Computed values

DFT-r2SCAN predicts that Eu2O2(CO3) [Cmcm] has an electron effective mass mn* (density of states) of 5.0 m0, a 300 K effective density of conduction-band states NC of 2.8e+20 cm⁻³, a separation between the lowest conduction band and the next one of the same spin of 0.00 eV, an energy separation to the opposite-spin conduction band minimum of 3.92 eV, a hole eff. mass of 4.3 m0 and a density-of-states mass md* for holes of 2.6 m0.
r2SCAN+rVV10 gives Tl2UPu2Se6 [C2/m] an electron effective mass mn* (density of states) of 1.5 m0, a 300 K effective density of conduction-band states NC of 4.7e+19 cm⁻³, a separation between the lowest conduction band and the next one of the same spin of 0.08 eV, an energy separation to the opposite-spin conduction band minimum of 1.04 eV, a hole eff. mass of 1.4 m0 and a density-of-states mass md* for holes of 1.6 m0.
DFT-r2SCAN gives TlAs3O8 [P-3, #147] an electron effective mass mn* (density of states) of 0.85 m0, a 300 K effective density of conduction-band states NC of 2e+19 cm⁻³, an energy of the next conduction band above the lowest one of 1.81 eV, a hole eff. mass of 3.5 m0, a density-of-states mass md* for holes of 5.9 m0 and an effective DOS Nv (T = 300 K) of 3.6e+20 cm⁻³.
r2SCAN+U+rVV10 gives CsUVBr6 [P312] an electron effective mass mn* (density of states) of 8.2 m0, a 300 K effective density of conduction-band states NC of 5.9e+20 cm⁻³, a separation between the lowest conduction band and the next one of the same spin of 0.07 eV, an energy separation to the opposite-spin conduction band minimum of 0.67 eV, a density-of-states mass md* for holes of 33 m0 and an effective DOS Nv (T = 300 K) of 4.8e+21 cm⁻³.